Calculated properties

When Li4Mn3FeO8 in R-3m, #166 is calculated with r2SCAN+U shifted to the HSE06 gap, the theoretical onset above band gap is 0.09 eV, the onset of direct absorption at 10 per μm is 2.14 eV, the direct absorption at 589 nm is 4.7 per μm and the efficiency of an ideal solar cell 0.5 μm thick by direct absorption is 18.2 %. We ran r2SCAN+rVV10 shifted to the HSE06 gap on ZrHTeCl in R3m, #160 and found that its theoretical onset above band gap is 0.33 eV, its onset of direct absorption at 10 per μm is 2.56 eV, its direct absorption at 589 nm is 0.00 per μm and its efficiency of an ideal solar cell 0.5 μm thick by direct absorption is 10.7 %. We ran r2SCAN+rVV10 shifted to the HSE06 gap on CsNa2VSe4 in I-42m, #121 and found that its theoretical onset above band gap is 0.02 eV, its onset of direct absorption at 10 per μm is 2.33 eV, its direct absorption at 589 nm is 4.0 per μm and its efficiency of an ideal solar cell 0.5 μm thick by direct absorption is 22.9 %. We ran r2SCAN+rVV10 shifted to the HSE06 gap on LiPb2BiSe4 in P2/m, #10 and found that its theoretical onset above band gap is 0.51 eV, its onset of direct absorption at 10 per μm is 1.49 eV, its direct absorption at 589 nm is 50 per μm and its efficiency of an ideal solar cell 0.5 μm thick by direct absorption is 7.1 %. When Zn2MnTeO6 in C2/c, #15 is calculated with r2SCAN+U shifted to the HSE06 gap, the theoretical onset above band gap is 1.19 eV, the onset of direct absorption at 10 per μm is 4.16 eV, the direct absorption at 589 nm is 0.092 per μm and the efficiency of an ideal solar cell 0.5 μm thick by direct absorption is 7.0 %. We ran r2SCAN+rVV10 shifted to the HSE06 gap on C16H22CdN4O8 in P-1, #2 and found that its theoretical onset above band gap is 0.14 eV, its onset of direct absorption at 10 per μm is 3.42 eV, its direct absorption at 589 nm is 0.00 per μm and its efficiency of an ideal solar cell 0.5 μm thick by direct absorption is 2.1 %. When PbAc2Br2 in R-3m, #166 is calculated with r2SCAN+rVV10 shifted to the HSE06 gap, the theoretical onset above band gap is 0.22 eV, the onset of direct absorption at 10 per μm is 1.03 eV, the direct absorption at 589 nm is 20 per μm and the efficiency of an ideal solar cell 0.5 μm thick by direct absorption is 20.0 %. We ran r2SCAN shifted to the HSE06 gap on Ca2H3I in P-3m1, #164 and found that its theoretical onset above band gap is 0.80 eV, its onset of direct absorption at 10 per μm is 3.42 eV, its direct absorption at 589 nm is 0.00 per μm and its efficiency of an ideal solar cell 0.5 μm thick by direct absorption is 2.1 %. When RbTl3Np2Se6 in C2/m, #12 is calculated with r2SCAN+rVV10 shifted to the HSE06 gap, the theoretical onset above band gap is 0.25 eV, the onset of direct absorption at 10 per μm is 2.48 eV, the direct absorption at 589 nm is 6.9 per μm and the efficiency of an ideal solar cell 0.5 μm thick by direct absorption is 25.6 %. We ran r2SCAN+rVV10 shifted to the HSE06 gap on Cd2TcBr8 in C2/m and found that its theoretical onset above band gap is 0.09 eV, its onset of direct absorption at 10 per μm is 2.74 eV, its direct absorption at 589 nm is 0.00 per μm and its efficiency of an ideal solar cell 0.5 μm thick by direct absorption is 12.0 %. When NaAuO in I4/mmm, #139 is calculated with r2SCAN shifted to the HSE06 gap with spin–orbit coupling, the theoretical onset above band gap is 0.48 eV, the onset of direct absorption at 10 per μm is 3.13 eV, the direct absorption at 589 nm is 0.00 per μm and the efficiency of an ideal solar cell 0.5 μm thick by direct absorption is 10.6 %. We ran r2SCAN shifted to the HSE06 gap on AuScS2 in C2/c, #15 and found that its theoretical onset above band gap is 0.67 eV, its onset of direct absorption at 10 per μm is 2.63 eV, its direct absorption at 589 nm is 0.093 per μm and its efficiency of an ideal solar cell 0.5 μm thick by direct absorption is 10.3 %. When Cs2Bi2NpS6 in C2/m, #12 is calculated with r2SCAN+rVV10 shifted to the HSE06 gap, the theoretical onset above band gap is 0.26 eV, the onset of direct absorption at 10 per μm is 3.51 eV, the direct absorption at 589 nm is 0.00 per μm and the efficiency of an ideal solar cell 0.5 μm thick by direct absorption is 8.1 %. When MgCr2S4 in P-3m1 is calculated with r2SCAN+rVV10 shifted to the HSE06 gap, the theoretical onset above band gap is 0.88 eV, the onset of direct absorption at 10 per μm is 2.51 eV, the direct absorption at 589 nm is 0.00 per μm and the efficiency of an ideal solar cell 0.5 μm thick by direct absorption is 8.2 %. We ran r2SCAN+rVV10 shifted to the HSE06 gap on Ca3SnTe4 in P4/mmm, #123 and found that its theoretical onset above band gap is 0.03 eV, its onset of direct absorption at 10 per μm is 1.21 eV, its direct absorption at 589 nm is 40 per μm and its efficiency of an ideal solar cell 0.5 μm thick by direct absorption is 30.3 %. We ran r2SCAN+rVV10 shifted to the HSE06 gap on Cs2La4Cu4S9 in C2/m, #12 and found that its theoretical onset above band gap is 1.31 eV, its onset of direct absorption at 10 per μm is 2.77 eV, its direct absorption at 589 nm is 0.16 per μm and its efficiency of an ideal solar cell 0.5 μm thick by direct absorption is 7.4 %. When Li3NiMn3O8 in P-1, #2 is calculated with r2SCAN+U shifted to the HSE06 gap, the theoretical onset above band gap is 0.81 eV, the onset of direct absorption at 10 per μm is 3.93 eV, the direct absorption at 589 nm is 0.00 per μm and the efficiency of an ideal solar cell 0.5 μm thick by direct absorption is 5.0 %. When NaLi3Ce2Se6 in C2/m, #12 is calculated with r2SCAN shifted to the HSE06 gap, the theoretical onset above band gap is 0.10 eV, the onset of direct absorption at 10 per μm is 1.88 eV, the direct absorption at 589 nm is 16 per μm and the efficiency of an ideal solar cell 0.5 μm thick by direct absorption is 29.1 %. We ran r2SCAN+rVV10 shifted to the HSE06 gap on C14H12Ag2N8S2 in Aea2, #41 and found that its theoretical onset above band gap is 0.74 eV, its onset of direct absorption at 10 per μm is 3.49 eV, its direct absorption at 589 nm is 0.00 per μm and its efficiency of an ideal solar cell 0.5 μm thick by direct absorption is 3.4 %. When CrAlP in I4mm, #107 is calculated with r2SCAN shifted to the HSE06 gap, the theoretical onset above band gap is 0.41 eV, the onset of direct absorption at 10 per μm is 1.42 eV, the direct absorption at 589 nm is 33 per μm and the efficiency of an ideal solar cell 0.5 μm thick by direct absorption is 14.0 %. When Cs2MgPo2 in Ibam is calculated with r2SCAN shifted to the HSE06 gap with spin–orbit coupling, the theoretical onset above band gap is 0.10 eV, the onset of direct absorption at 10 per μm is 2.89 eV, the direct absorption at 589 nm is 2.6 per μm and the efficiency of an ideal solar cell 0.5 μm thick by direct absorption is 21.4 %. We ran r2SCAN+rVV10 shifted to the HSE06 gap on Tl3TmBi2Te6 in C2/m, #12 (remark: 4f levels left out) and found that its theoretical onset above band gap is 0.40 eV, its onset of direct absorption at 10 per μm is 1.90 eV, its direct absorption at 589 nm is 24 per μm and its efficiency of an ideal solar cell 0.5 μm thick by direct absorption is 21.1 %. When Ca3InP3 in Pnma, #62 is calculated with r2SCAN shifted to the HSE06 gap, the theoretical onset above band gap is 0.42 eV, the onset of direct absorption at 10 per μm is 2.69 eV, the direct absorption at 589 nm is 1.1 per μm and the efficiency of an ideal solar cell 0.5 μm thick by direct absorption is 16.6 %. When Ag3Bi3TiS8 in R-3m, #166 is calculated with r2SCAN shifted to the HSE06 gap, the theoretical onset above band gap is 0.07 eV, the onset of direct absorption at 10 per μm is 1.46 eV, the direct absorption at 589 nm is 22 per μm and the efficiency of an ideal solar cell 0.5 μm thick by direct absorption is 31.0 %.